Calculated properties

NbMoS3Se (P3m1) by HSE06+D3(BJ) -> density of states within about 0.2 eV of the Fermi energy 0.357 states/eV per atom, G_Hill 44.25 GPa, Young's modulus (Voigt–Reuss–Hill average) 109.5 GPa, elastic stiffness constant C11 227.3 GPa, elastic stiffness constant C12 60.18 GPa, elastic stiffness constant C13 10.97 GPa
hexagonal NiPd₅ (P6̄2m) by r2SCAN (remark: doubtful: two programs disagree under PBEsol) -> magnetization M 0.45 Bohr magnetons per atom